* ordered Al0.5Ga0.5O (Imm2): r²SCAN (remark: doubtful: the cell and its end members may not have kept one structure) GaO–AlO mixing energy (Immm endmembers as reference) -59.59 meV atom⁻¹